When GeBi3SbTe7 (P3m1, #156) (-2.25% (0001) biaxial strain, out-of-plane dimension fixed) is calculated with HSE06@PBE (remark: doubtful: the step to a band edge, which was taken from another method's bands, may not hold here), the computed band gap is 0.57 eV.
We ran r²SCAN on Ge4SeS3 (Pm, #6) and found that its orientationally averaged effective hole mass (harmonic average) is 0.467 m0.
When MnNiF4 (Cmmm) (+1% biaxial strain in the (001) plane) is calculated with GGA-PBEsol, the unit-cell edge length a is 6.739 Å, the lattice parameter b is 6.790 Å, the unit cell dimension c is 3.117 Å, the mass per unit volume is 4.416 g/cm³, the ⟨dNN⟩ is 2.028 Å and the shortest Ni–neighbor distance in the first coordination shell is 2.012 Å.
When Ge3HfF10 (Pmmm, #47) is calculated with LDA (remark: doubtful: it includes the strain energy of another functional's geometry), the enthalpy of formation is -2.63 eV atom⁻¹.
We ran r²SCAN on Ta3Nb2VN6 (P3) and found that its enthalpy of formation is -1.30 eV atom⁻¹.
When Mo2S3Te (P3m1, #156) is calculated with PBE+D3(BJ), the mass per unit volume is 6.132 g/cm³, the ⟨dNN⟩ is 2.458 Å, the unit-cell edge length a is 3.230 Å, the unit cell dimension c is 12.46 Å and the Mo-site bond distance averaged over the first neighbor shell is 2.411 Å.
When In3BN4 (P3m1, #156) is calculated with SevenNet-0 (machine-learned potential), the cell volume per atom is 13.7 Å^3/atom.
We ran HSE on a sheet of InI (+1% uniaxial strain in its plane, at right angles to a shortest lattice vector, other dimensions held) and found that its electron affinity χ is 2.53 eV.
We ran GGA-PBEsol on YGaN2 (P4/mmm) (remark: without LO-TO splitting) and found that its maximum zone-center phonon frequency (no LO-TO splitting) is 541 cm⁻¹.
When TiHfN (Pm, #6) is calculated with r²SCAN, the mass per unit volume is 9.634 g/cm³, the ⟨dNN⟩ is 2.136 Å, the unit-cell edge length a is 5.169 Å, the lattice parameter b is 3.141 Å, the unit cell dimension c is 10.21 Å and the ∠(a, c) of the conventional cell is 91.84 deg.
We ran GGA-PBE on Ti2ZrHfO8 (C2/m, #12) and found that its unit-cell edge length a is 9.513 Å, its lattice parameter b is 6.246 Å, its unit cell dimension c is 4.756 Å, its mass per unit volume is 5.799 g/cm³, its ⟨dNN⟩ is 2.004 Å and its ∠(a, c) of the conventional cell is 90.54 deg.
We ran MS2 on 2H-GaAs and found that its lowest zone-centre optic mode frequency (negative when imaginary) is 54.75 cm⁻¹.
We ran GGA-PBE on Zr3HfN4 (P4/mmm, #123) (-1.2% (001) biaxial strain) and found that its cell volume per atom is 11.8 Å^3/atom.
We ran PET-OMat-S (machine-learned potential) on Hf2Ti4CN (P-3m1, #164) and found that its lowest zone-centre optic mode frequency (negative when imaginary) is 29.21 cm⁻¹.
When Al4FeHgSe8 (F-43m, #216) (+1.5% (001) biaxial strain) is calculated with GGA-PBEsol, the cell volume per atom is 22.0 Å^3/atom.
We ran r²SCAN on a freestanding sheet of VOCl (isotropic in-plane strain of +2%) and found that its max. atomic spin moment ms is 1.882 Bohr magnetons, its ΔE vs. the undeformed cell is 7.234 meV per atom and its mean normal membrane stress (tension positive) is 2.932 N/m.